First-principles data

RPBE//rev-vdW-DF2 gives the reaction CH3OH* + O* → CH3O* + OH* on Mo(111) (remark: not checked against measurements) a reaction energy at infinite separation of the adsorbed species of -0.53 eV.

r2SCAN-D4//ωB97X-D3(BJ) gives the reaction CF₃OCF=CF₂(g) + e⁻ → CF₂OCFCF₂⁺(g) + F(g) + 2e⁻ (parent molecule: perfluoro(methyl vinyl ether)) a thermochemical reaction threshold ΔE(0 K) of 13.25 eV.

ωB97M-V//ωB97X-D3(BJ) gives the gas-phase dissociation TaO(OMe)⁺ → TaO⁺ + OCH3 (remark: not checked against measurements) a 0 K dissociation energy of 5.26 eV.

r²SCAN predicts that cleavage through a sheet of interstitial He in the (111) plane of Cu (Fm-3m) (4.52 He per nm² or 1 per 4 primitive cells of the plane, neutral cell, cut between atomic planes 2.06 Å apart) (remark: not checked against measurements; the guests' form in the crystal is probably only metastable) has a change in the work of rigid separation from the pure host value, per helium atom of -2.35 eV, a maximum traction under rigid separation of 8.49 GPa and a relative shift of the maximum traction from the pure-crystal value of -61.9 %.

GGA-PBEsol predicts that the perovskite modification of CaZrO₃ ((111) film at 0% biaxial strain, space group P21/c, pseudocubic axes a ≤ b ≤ c, single domain at 0 K and fixed strain) (remark: not checked against measurements) has a relative permittivity normal to the film between −1 and +1 MV/cm of 44.1, a change in out-of-plane polarization from 0 to 1 MV/cm of 3.81 μC cm⁻² and an out-of-plane Wst at 1 MV/cm of 1.89 J/cm³.

HSE06 on r2SCAN+rVV10 geometries predicts that rock salt Al0.83Sc0.17N with In on 16.7% of the cation sites (stress-free, one quasi-random Al32Sc8In8N48 cell) (remark: not checked against measurements) has a ΔEv relative to wurtzite (anion alignment) of 0.78 eV and a conduction band edge position relative to the wurtzite conduction band edge, aligned at the anions of 0.44 eV.

r2SCAN+rVV10 predicts that the reaction O-GaMe2* + H → O-GaMe(CH2)* + H2 (hydrogen abstraction by a radical; following O-H* + GaMe3 → O-GaMe2* + CH4; the grafted Ga is bonded to one O and one OH of the surface) on α-cristobalite SiO₂(101) surface with 4.9 single silanol groups/nm² (1.63 nm² cell) has a H-H distance at the transition state (a bond that the reaction forms) of 0.92 Å, a TS bond length of the scissile C-H bond of 1.37 angstrom and a lower limit on νi of the TS imaginary mode of 1091 1/cm.

transition-state theory on optB88-vdW//r2SCAN+rVV10 predicts that the reaction Hf(OtBu)4 → Hf(OtBu)3* + OtBu* (Hf(OtBu)4 = tetrakis(tert-butoxo)hafnium) at a full inhibitor layer of trimethoxy(propyl)silane (bound by Si(nPr)(OMe)3 → SiC6H15O3* + ½ H2; 1.9 per nm²), less one molecule per cell, on clean Ru(0001) surface (1.57 nm² cell, gas at 10 Pa) (remark: not checked against measurements; with estimated vibrations) has a log10[k(250 °C)/s⁻¹] for the adsorbed precursor state reacting of -10.0.